Formula & Space group & Theory & Result \\
\hline
silver copper bromide AgCuBr₃ & C2/c & r²SCAN+U+rVV10 & states at the Fermi level per eV per atom of its element (Ag 4d) 0.87; states at the Fermi level per eV per atom of its element (Cu 3d) 0.89; states at the Fermi level per eV per atom of its element (Br 4p) 1.01 \\
titanium chromium silicide Ti₂Cr₃Si₄ & P2₁/c & r²SCAN & states at the Fermi level per eV per atom of its element (Ti 3d) 0.57; states at the Fermi level per eV per atom of its element (Cr 3d) 0.62; states at the Fermi level per eV per atom of its element (Si 3p) 0.068 \\